{"formula": "Mg4IrGeB2", "sg": "I4/mcm", "xc": "r²SCAN", "magnetic moment [μB/atom]": 0.00}
{"formula": "rhombohedral ScInAl2O6", "sg": "#146", "xc": "HSE06", "calculated minimum direct band gap [eV]": 5.30}
{"formula": "tetragonal Ta7Ru16Al9", "sg": "#123", "xc": "r²SCAN", "bulk modulus B0 [GPa]": 254}
{"formula": "trigonal CuScTi2S6", "sg": "#149", "xc": "r²SCAN", "magnetic moment [μB/atom]": 0.00}
{"formula": "monoclinic MgIn2SiP4", "sg": "#7", "xc": "r²SCAN+rVV10", "atomic volume [A^3/atom]": 23.1}
{"formula": "MgHfIr2", "sg": "Fm-3m", "case": "neutral Mg vacancy, Mg-rich", "xc": "r²SCAN", "defect formation energy [eV]": 2.94}
{"formula": "monoclinic bismuth oxide", "sg": "#13", "case": "orbitals: Bi O", "xc": "r²SCAN+D4", "proportion of bismuth p states at the bottom of the conduction band of a free-standing single layer [%]": 62, "monolayer CBM O(s) fraction [%]": 4, "proportion of oxygen p states at the bottom of the conduction band of a free-standing single layer [%]": 13}
{"formula": "triclinic Sc9Ti2Ta2C11", "sg": "#2", "case": "dilute O impurity", "xc": "r²SCAN", "solution energy of O on the C site [eV]": -7.88, "solution energy of O on the C site at saturation [eV]": -1.07, "relaxation volume of O on the C site [Å³]": -7.3}